DFT results

Crystal; Space group; Method; Result
orthorhombic ZrPd3Au2; #65; SevenNet-l3i5 (machine-learned potential); cell volume per atom 17.2 Å³ per atom
tetragonal CoCu5; #123; PBEsol; "shear sound speed (polycrystalline) 2.623 km/s; Debye temperature from elastic constants 392.2 K"